First-principles data

BN in F-43m, C on B's site next to Si on B's site, charge +1, spin 1/2, about Cs symmetry, nucleus: B with 4 N at 1.54 to 1.57 Å, 2.32 Å from the atom with the most spin; hybrid DFT (HSE06) (remark: this charge is never the stable one); nuclear quadrupole coupling constant of ¹¹B 0.32 MHz; asymmetry parameter η 0.67; ∫(ρ↑ − ρ↓) dV over the atom's Voronoi cell 0.019 electrons; integrated s spin density inside the atomic PAW sphere 0.003 electrons; PAW-sphere p spin population of the atom 0.006 electrons